r2SCAN run on TiPd2, (001) film, about 9 Å thick finished: calculated electronic band gap = 0.00 eV
HSE06 run on Fe3AlGe [R-3m] finished: calculated electronic band gap = 0.00 eV
HSE06 run on TiPd7 [I4/mmm], (100) surface, 5.8 Å film finished: calculated electronic band gap = 0.00 eV
HSE06 run on (110) La2I5 surface [P21/m], film thickness 7.7 Å finished: calculated electronic band gap = 0.93 eV
HSE12s run on (100) ScFeSi surface [P4/nmm], film thickness 7.8 Å finished: calculated electronic band gap = 0.00 eV
MS1 run on Co2Ni [I4/mmm] finished: calculated electronic band gap = 0.00 eV
TPSSh run on Ga2Al2B2As5P [C2] finished: calculated electronic band gap = 1.16 eV
HISS run on FeIr2Pt [I-4m2] finished: calculated electronic band gap = 0.00 eV
HSEsol run on Pt2Sn [I4/mmm], (100) surface, 3.9 Å film finished: calculated electronic band gap = 0.00 eV
HSE06 run on (100) Pd2Zn5 surface [P4/mbm], film thickness 8.7 Å finished: calculated electronic band gap = 0.00 eV
HISS run on MgSc5Ir4 [P4/mmm], (110) surface, 8.9 Å film finished: calculated electronic band gap = 0.00 eV
HSE06 run on (11-20) Zr2PtPdGa2 surface [P-6m2], film thickness 6.7 Å finished: calculated electronic band gap = 0.00 eV
AM05 run on TaVSi2P2 [P4mm] finished: calculated electronic band gap = 0.00 eV
HSE06 run on (10-10) Hf6AgSb2 surface [P-62m], film thickness 6.7 Å finished: calculated electronic band gap = 0.00 eV
rMS-RPBEl run on HfTi3Mn2 [P4/mmm], (101) surface, 8.6 Å film (remark: doubtful) finished: calculated electronic band gap = 0.00 eV
MS1 run on ordered Hf0.25Zr0.75Se3 [Cm] finished: calculated electronic band gap = 0.72 eV